Simulation summary

DFT-r2SCAN predicts that Ca₆Pd₅Au (space group Immm, orthorhombic) has a volume of 21.8 Å³ per atom.